Calculated properties

[SevenNet-0 (machine-learned potential)] AuF₆Li (R-3): lowest optical phonon at the zone centre (negative if imaginary) = 89.31 cm⁻¹
[PBE+D3(BJ)] MoCrS4 (P-6m2), +2.4% biaxial strain in the (0001) plane, other dimensions held: lowest optical phonon at the zone centre (negative if imaginary) = 33.61 cm⁻¹